Simulation summary

| Formula | Space group | System | Functional | Result | expt. |
|---|---|---|---|---|---|
| In4AlP2Sb3 | R3m | - | PET-MAD-S 1.6 (machine-learned potential) | GH 23.79 GPa; E_VRH 61.78 GPa; elastic constant C11 85.66 GPa; elastic constant C12 34.09 GPa; elastic constant C13 30.78 GPa; elastic constant C33 97.30 GPa | - |
| hcp elemental iron | P63/mmc, hexagonal | - | MACE-MPA-0 (machine-learned potential) | GH 89.56 GPa; E_VRH 234.2 GPa; ΔE vs. BCC 113.2 meV/atom | Fe (bcc, Im-3m): Young's modulus 200 GPa (average); Fe (α, Im-3m): shear modulus 82 GPa (293 K) |
| cubic PbSe (lead(II) selenide) | Pm-3m, cubic | - | GFN1-xTB (tight binding) | GH 43.99 GPa; E_VRH 117.9 GPa; energy difference ΔE vs. the rock salt (B1) structure 227.6 meV/atom; ν_VRH 0.340; longitudinal acoustic velocity (polycrystalline average) 4.162 km s⁻¹; isotropic aggregate VS 2.049 km s⁻¹ | PbSe (Fm-3m): shear modulus 25.3 GPa (300 K, from measured sound speeds, ultrasonic pulse-echo), Young's modulus 64.8 GPa, Poisson's ratio 0.27 (polycrystal, PECS sintered), longitudinal speed of sound 3.2 km/s (300 K, ultrasonic pulse-echo); PbSe (NaCl type, Fm-3m): transverse speed of sound 1760 m/s |
| CdZnTe2 | P3m1 | - | PBE+D3(BJ) | GH 15.60 GPa; E_VRH 42.15 GPa; elastic constant C11 66.40 GPa; elastic constant C12 38.76 GPa; elastic constant C13 32.47 GPa | - |
| tetragonal CoAu3AgCd3 | P4mm, tetragonal | - | PET-OMat-S (machine-learned potential) | GH 24.58 GPa; E_VRH 67.98 GPa; elastic constant C11 118.7 GPa; elastic constant C12 80.84 GPa; elastic constant C13 88.71 GPa; elastic constant C33 118.6 GPa | - |
| orthorhombic Co2NiAl | Pmmm, orthorhombic | - | PET-OMat-S (machine-learned potential) | GH 69.17 GPa; E_VRH 182.6 GPa; ν_VRH 0.320; longitudinal acoustic velocity (polycrystalline average) 5.927 km s⁻¹; isotropic aggregate VS 3.050 km s⁻¹; elastic Debye temperature θD 452.3 K | - |
| CuAu-I ordered In0.5Ga0.5As | P-4m2, tetragonal | - | PET-MAD-S 1.6+D3(BJ) (machine-learned potential) | GH 32.12 GPa; E_VRH 81.84 GPa; energy difference ΔE with respect to the Amm2 phase 4.54 meV/atom; ν_VRH 0.274; Vickers hardness HV from an empirical formula 4.850 GPa; longitudinal acoustic velocity (polycrystalline average) 4.326 km s⁻¹ | - |
| ScCd | Pm-3m | on the lattice of ScPt | SevenNet-l3i5 (machine-learned potential) | GH 33.75 GPa; E_VRH 94.98 GPa; elastic constant C11 184.8 GPa; elastic constant C12 163.4 GPa; elastic constant C44 69.27 GPa; ν_VRH 0.407 | - |